crystal; symmetry; case; method; remark; result
Si in place of one Ti atom 4.7 Å below the Si-terminated C54-TiSi2(111) surface; -; axes a < b < c; RPBE on rescaled rev-vdW-DF2 geometries; "the same calculation in rev-vdW-DF2 missed its lab check on pure metals; the clean surface is partly reconstructed"; substitution energy of Si for Ti relative to bulk Si and bulk Ti 3.95 eV
Co(cyclo[CCHCHCHCH])(CO)2 adsorbed on Co/Si-terminated CoSi(100); -; -; r²SCAN+rVV10//rev-vdW-DF2; "the same calculation in rev-vdW-DF2 missed its lab check; the energy of spin polarization is rev-vdW-DF2's; some starts fell apart, so it may be short-lived; the slab's lower magnetic state isn't used"; formation energy taking Co(s), CH4(g), H2O(g) and H2(g) as the reference states 8.70 eV
a-HfO2 slab with 6.7 surface OH per nm²; -; butanal adsorbed, 1.19 nm² cell; optB88-vdW//r²SCAN+rVV10; "not checked against measurements; one patch of a glass that a learned potential made"; adsorption energy for molecular (undissociated) adsorption, negative if favorable -1.24 eV
reaction Ni(PF3)4(g) + SiH3N(CH3)2(g) → NiSi(s) + 4 PF3(g) + CH3NCH2(g) + 2 H2(g); -; -; ωB97M(2) with measured sublimation enthalpies and rev-vdW-DF2's formation energy of the solid; the same calculation in ωB97M-V missed its lab check; ΔH_r at 298 K 3.95 eV
the reaction CH3CHCH2* → CH3CHCH* + H* on Cu(111); -; -; r²SCAN+rVV10//rev-vdW-DF2; the same calculation in rev-vdW-DF2 missed its lab check; "energy barrier for the surface reaction from the adsorbed initial state 1.28 eV; transition-state energy referenced to the vapor-phase reactant 0.61 eV"
Ta segregated at the Σ9 (221)[1-10] symmetric tilt grain boundary in bcc Mo; -; one solute atom per 0.89 nm²; r2SCAN; not checked against measurements; surface binding energy of the solute relative to a substitutional site in bulk Mo, negative for binding, at the most stable site on either fracture surface -0.06 eV
a single Nb adatom on two layers of pseudomorphic Nb on W(110); -; -; RPBE; "the same calculation in r2SCAN+rVV10 missed its lab check on metal adatoms; functionals disagree on its spin; the added element's arrangement is assumed"; adatom adsorption energy E_ads (gas-phase atom as zero, negative if bound) -4.604 eV
MoO2F2 + SiH4 → MoO(SiH3)(OH)F2 (addition, gas phase); -; -; transition-state theory with Eckart tunneling on r²SCAN-D4//ωB97X-D3(BJ); "not checked against measurements; may be far slower at low pressure"; "log10 of the high-pressure-limit rate constant (cm³ molecule⁻¹ s⁻¹) at 100 °C -33.8; log10 of the high-pressure-limit rate constant (cm³ molecule⁻¹ s⁻¹) at 200 °C -29.5; log10 of the high-pressure-limit rate constant (cm³ molecule⁻¹ s⁻¹) at 300 °C -26.6; log10 of the high-pressure-limit rate constant (cm³ molecule⁻¹ s⁻¹) at 400 °C -24.5"
N on O's site in amorphous InGaZnO4 of low density (4.75 g/cm³); -; mean over sites, Fermi level at the conduction band minimum, against ½N2 and ½O2; HISS; "a learned potential made the glass; not checked against measurements, and a related check on crystals missed; a single hole may be bound too weakly"; E^f (q = 0) 4.71 eV
a-Al2O3 on a-SiO2; -; "Al atom (bonded to 4 O at 1.74 to 1.77 Å; 5.4 Å into the amorphous Al2O3 from the interface) in a stack"; HSE06 ΔSCF; "atoms' shifts narrowly missed their lab check; one small model of the interface; the frozen core made Al's shifts 12% off in test molecules"; E_B − ⟨E_B⟩ for Al 2p (average taken inside the amorphous Al2O3) -0.63 eV
gaseous FeCpCl; -; name: chloro(cyclopentadienyl)iron; B2GP-PLYP-D3(BJ)//ωB97X-D3(BJ); "not checked against measurements; a ground state's spin is unsure"; ionization energy (adiabatic) 8.57 eV
2H-aluminum nitride; -; complex formed by interstitial H and Al-site Sc, charge -1, Cs symmetry, local vibrational mode: the 2nd highest of 3; RPBE at r²SCAN's lattice; -; harmonic frequency 1509 cm^-1
amorphous TiO2 with 4.1 OH per nm²; -; reaction O-H* + MoO2Cl2 → O-MoOCl2(OH)*, 1.46 nm² cell, gas at 10 Pa; transition-state theory on HSE06-D3(BJ)//r²SCAN+rVV10; "r2SCAN+rVV10 missed its lab check on sticking probabilities; a lower path may exist; one patch of a glass that a learned potential made; with estimated vibrations"; log10 of the surface reaction rate constant relative to the adsorbed state, k in s⁻¹, T = 250 °C 1.3
PtBi2 (platinum dibismuthide); Pbca, No. 61; r2SCAN structure, axes a < b < c; PBEsol + Boltzmann transport with a constant mean free path; "the same calculation in r2SCAN missed its lab check; without dispersion, so weakly bound layers or chains may lie too far apart"; "ordinary Hall effect (OHE) coefficient in a weak a-axis magnetic field at 295 K (negative for electrons) -0.280 ×10⁻¹⁰ m³/C; ordinary Hall coefficient R_0 at 295 K in a weak field parallel to b (negative for electron-like carriers) -6.87 ×10⁻¹⁰ m³/C; low-field ordinary R_H (295 K, H ∥ c) -5.78 ×10⁻¹⁰ m³/C; direction-averaged ordinary low-field Hall coefficient R_H at 295 K (negative for electrons) -4.31 ×10⁻¹⁰ m³/C"
polar o-HfO2 co-doped on the cation sublattice with La (6.25%) and Ta (6.25%); -; stress-free, one quasi-random Hf28La2Ta2O64 cell, single domain, axis 1 the long one and 3 along the polarization as counted from fluorite; r2SCAN; not checked against measurements; "piezoelectric charge coefficient (d33) -2.0 pm/V; piezoelectric charge coefficient (d31) -5.2 pm/V; piezoelectric charge coefficient (d32) -1.3 pm/V; piezoelectric charge coefficient (d15) -3.9 pm/V; piezoelectric charge coefficient (d24) 7.2 pm/V; effective piezoelectric coefficient d33,f of a clamped film along c -3.88 pm/V"
vacancy on an O site in an Mo(110)/a-SiO2/Mo(110) stack enriched by 1.8 O atoms per square nanometre; -; 3.6 Å from the electrode's outer plane at interface 2, in the amorphous SiO2, at a site bonded to 2 Si, 8.9×10¹³ per cm²; HSE06; "one site in one model; includes a wider rearrangement of the stack; another form of the defect shifts it differently; only its sign was checked against measurements"; shift in electron barrier height (positive if the EWF increases) 0.05 eV